Calculated properties

crystal, system, functional, remark, "Fermi level, counted upwards from the conduction band minimum, at which the ion takes two electrons and parts into a neutral O vacancy and a distant ion (charge +1) [eV]"
Cl on O's site in amorphous InGaZnO4 (cooled at 270 K/ps), "at an O site originally bonded to Ga at 1.84 Å, Zn at 2.05 Å, In at 2.14 Å, Zn at 2.18 Å", HSE06 (relaxed in HSE06), a learned potential made the glass; not checked against measurements; one site in one model; includes a lasting rearrangement of the glass, 0.31